{"formula": "trigonal PbSi7C8", "sg": "P3m1", "xc": "PET-MAD-S 1.6 (machine-learned potential)", "VRH shear modulus G [GPa]": 144.9, "Young's modulus (Voigt–Reuss–Hill average) [GPa]": 346.0, "elastic stiffness constant C11 [GPa]": 403.8, "elastic stiffness constant C12 [GPa]": 99.42, "elastic stiffness constant C13 [GPa]": 59.38, "elastic stiffness constant C33 [GPa]": 450.4}
{"formula": "YTiSi", "sg": "P4/nmm", "xc": "PBEsol", "density of states within about 0.2 eV of the Fermi energy [states/eV per atom]": 1.065, "maximum atom-resolved spin moment [μ_B]": 0.000}
{"formula": "CdZnTe2", "sg": "P3m1", "xc": "LDA", "atomic volume [Å³/atom]": 30.4}
{"formula": "monoclinic WCrO6", "sg": "P21/m", "case": "+3% biaxial strain in the (001) plane, other dimensions held", "xc": "rev-vdW-DF2", "hole eff. mass (directional harmonic avg.) [mₑ]": 2.009, "strain energy Es [meV per atom]": 12.49, "average of the two in-plane principal stresses (tension taken as positive) [GPa]": 5.344}
{"formula": "Ga3PAs2", "sg": "I-4m2", "xc": "PBE", "density ρ [g/cm3]": 4.748, "average nearest-neighbor distance [Å]": 2.443, "cell parameter a [Å]": 4.009, "length of lattice vector c [Å]": 16.97, "⟨d⟩ from the Ga site to its 4 NNs [Å]": 2.454}
{"formula": "33R-SiC", "sg": "R3m", "case": "+1.6% uniaxial strain along [0001], other dimensions held", "xc": "HSE06", "calculated band gap [eV]": 2.82, "measured": "unstrained SiC (33R, R3m): band gap = 3.0 eV (4.2 K)"}
{"formula": "GeSi3C4", "sg": "Pmm2", "xc": "GFN1-xTB (tight binding)", "atomic volume [Å³/atom]": 12.2}
{"formula": "hexagonal ZnBC", "sg": "P-6m2", "xc": "rev-vdW-DF2", "remark": "doubtful: it includes the strain energy of another functional's geometry", "formation enthalpy [eV atom⁻¹]": 0.23}